Within r2SCAN+rVV10, a free-standing (100) film of 6 cation layers cut from polar orthorhombic (Pca21) HfO2 (polar axis c, 1×2 cell, bare, doped with 1 Be for Hf and 1 O vacancy per 51 Å² cell, dopants in the second cation layer) (remark: not checked against measurements) is found to have a ⟨ECoN⟩ of Be of 3.9, an average nearest-neighbor bond length of Be of 1.672 Å, an avg. Be partial charge (Bader) of 1.74 e, a separation of the closest Be–V_O pair of 2.79 Å and a bond-vector change averaged over bonds far from the dopants of 0.16 Å.